crystal  symmetry  method  remark  formation energy [eV per atom]
Hf2ZrPtS8  No. 12  WC  doubtful: it includes the strain energy of another functional's geometry  -1.22
KNa2Sb  No. 225  PBEsol  -  -0.44
Ba3Mg3Pd3Zn2Cd  No. 8  AM05  doubtful: it includes the strain energy of another functional's geometry  -0.37
Ca6SeSTe4  No. 12  r2SCAN  -  -2.05
ScBiO3  No. 12  SevenNet-0+D3(BJ) (machine-learned potential)  -  -2.48
TiTa4  No. 166  MACE-MPA-0 (machine-learned potential)  -  0.04
ordered Ga1.5Al0.5NP  No. 160  r2SCAN+rVV10  -  -0.41
BiYO3  R-3  r2SCAN+D3(BJ)  -  -2.57
GaAlNAs  No. 160  PBEsol  -  -0.30
MgCd2Ti3Ru3Ir3  No. 44  PBEsol  -  -0.33
HfZr3CN3  No. 25  vdW-DF  -  -1.77
Rb2Ra2SO2  No. 12  HSE06  -  -1.67